Computed values

LDA run on (001) V2Cl surface (space group C222), 23.0 Å thick finished: density of states N(E) averaged over approximately EF ± 0.2 eV = 1.371 states/eV per atom
GGA-PBE run on WMoO4 (space group Cmmm) finished: density of states N(E) averaged over approximately EF ± 0.2 eV = 0.328 states/eV per atom
GGA-PBEsol run on AlB2-type HfB2 (space group P6/mmm), (11-20) surface, 9.4 Å film finished: density of states N(E) averaged over approximately EF ± 0.2 eV = 0.473 states/eV per atom
RPBE run on (010) Ta2WMo2 surface (space group Cm), 9.1 Å thick finished: density of states N(E) averaged over approximately EF ± 0.2 eV = 0.855 states/eV per atom
GGA-PBE run on (111) L12-ordered Fe3Pt surface, 8.5 Å thick finished: density of states N(E) averaged over approximately EF ± 0.2 eV = 1.163 states/eV per atom, maximum local spin moment = 2.835 Bohr magnetons
r²SCAN run on LaAu (space group Cmcm), (010) surface, 17.0 Å film finished: density of states N(E) averaged over approximately EF ± 0.2 eV = 0.860 states/eV per atom
r²SCAN run on GeSiCSn (space group P3m1) finished: density of states N(E) averaged over approximately EF ± 0.2 eV = 0.046 states/eV per atom
GGA-PBEsol run on SrPtIn2 (space group Cmcm), (001) surface, 8.0 Å film (remark: doubtful) finished: density of states N(E) averaged over approximately EF ± 0.2 eV = 0.790 states/eV per atom
r²SCAN run on CoPt (space group P2/m), (001) surface, 19.4 Å film finished: density of states N(E) averaged over approximately EF ± 0.2 eV = 0.863 states/eV per atom, electron spin polarization in an energy window around EF = -63.86 %, maximum local spin moment = 2.099 Bohr magnetons
GGA-PBE run on (010) WMo4 surface (space group Fmmm), 6.7 Å thick finished: density of states N(E) averaged over approximately EF ± 0.2 eV = 0.887 states/eV per atom
LDA run on SeS (space group P4/mmm), (001) surface, 8.2 Å film finished: density of states N(E) averaged over approximately EF ± 0.2 eV = 0.546 states/eV per atom
GGA-PBE run on (11-20) Mn2SbBi surface (space group P-6m2), 8.4 Å thick finished: density of states N(E) averaged over approximately EF ± 0.2 eV = 0.616 states/eV per atom, electron spin polarization in an energy window around EF = -4.25 %, maximum local spin moment = 3.538 Bohr magnetons
GGA-PBEsol run on (100) FeCoPt surface (space group Imm2), 3.9 Å thick finished: density of states N(E) averaged over approximately EF ± 0.2 eV = 1.254 states/eV per atom, electron spin polarization in an energy window around EF = -67.36 %, maximum local spin moment = 2.987 Bohr magnetons
r²SCAN run on (10-10) hexagonal Pd2As surface, 5.8 Å thick finished: density of states N(E) averaged over approximately EF ± 0.2 eV = 0.326 states/eV per atom
GGA-PBEsol run on CaMnBi2 (space group P4/nmm), (100) surface, 9.0 Å film (remark: not the ground state) finished: density of states N(E) averaged over approximately EF ± 0.2 eV = 0.656 states/eV per atom, electron spin polarization in an energy window around EF = 23.67 %, maximum local spin moment = 3.169 Bohr magnetons
GGA-PBE run on W2MoGe3Si3 (space group Cm), (010) surface, 7.0 Å film finished: density of states N(E) averaged over approximately EF ± 0.2 eV = 0.743 states/eV per atom
LDA run on (100) TiVGe2Si2 surface (space group C2), 8.3 Å thick finished: density of states N(E) averaged over approximately EF ± 0.2 eV = 0.653 states/eV per atom
GGA-PBEsol run on hexagonal Ta2N (space group P-31m) finished: density of states N(E) averaged over approximately EF ± 0.2 eV = 0.347 states/eV per atom
GGA-PBE run on (101) MoN surface (space group I4/mmm), 11.0 Å thick finished: density of states N(E) averaged over approximately EF ± 0.2 eV = 0.660 states/eV per atom
LDA run on HfSnS2Se2 (space group P2/m) (remark: doubtful) finished: density of states N(E) averaged over approximately EF ± 0.2 eV = 0.176 states/eV per atom
r²SCAN run on (001) AgCuSn surface (space group I4/mmm), 19.2 Å thick finished: density of states N(E) averaged over approximately EF ± 0.2 eV = 0.298 states/eV per atom
r²SCAN run on (10-11) NbCo6Ge6 surface (space group P6/mmm), 7.5 Å thick finished: density of states N(E) averaged over approximately EF ± 0.2 eV = 0.675 states/eV per atom
GGA-PBE run on (100) HfTiN surface (space group Pmn21), 7.9 Å thick finished: density of states N(E) averaged over approximately EF ± 0.2 eV = 0.845 states/eV per atom
optB88-vdW run on (100) WGeSi surface (space group I4mm), 8.1 Å thick finished: density of states N(E) averaged over approximately EF ± 0.2 eV = 0.543 states/eV per atom
GGA-PBE run on Nb3CN2 (space group Immm), (010) surface, 6.6 Å film finished: density of states N(E) averaged over approximately EF ± 0.2 eV = 0.604 states/eV per atom
GGA-PBE run on (100) LaRu2Si2 surface (space group I4/mmm), 6.3 Å thick finished: density of states N(E) averaged over approximately EF ± 0.2 eV = 0.664 states/eV per atom
LDA run on CdI2-type FeBr2 finished: density of states N(E) averaged over approximately EF ± 0.2 eV = 1.008 states/eV per atom, average Fermi velocity = 1.101 10⁵ m/s, electron spin polarization in an energy window around EF = -100 %, maximum local spin moment = 3.338 Bohr magnetons [lab value: ordered moment 4.4 μB (hexagonal, for Fe, neutron diffraction)]
WC run on (0001) hcp Ni surface (space group P63/mmc), 12.1 Å thick finished: density of states N(E) averaged over approximately EF ± 0.2 eV = 1.984 states/eV per atom, electron spin polarization in an energy window around EF = -82.60 %, maximum local spin moment = 0.695 Bohr magnetons
GGA-PBEsol run on SrAl2Si2 (space group P-3m1) finished: density of states N(E) averaged over approximately EF ± 0.2 eV = 0.151 states/eV per atom
GGA-PBEsol run on (001) rock salt HfN surface (space group Fm-3m), 6.8 Å thick finished: density of states N(E) averaged over approximately EF ± 0.2 eV = 0.310 states/eV per atom
GGA-PBE run on (100) PtNiSi2 surface (space group Pmn21), 5.3 Å thick finished: density of states N(E) averaged over approximately EF ± 0.2 eV = 0.476 states/eV per atom
GGA-PBEsol run on (100) SnPb2CGe2 surface (space group I-4m2), 6.2 Å thick finished: density of states N(E) averaged over approximately EF ± 0.2 eV = 0.429 states/eV per atom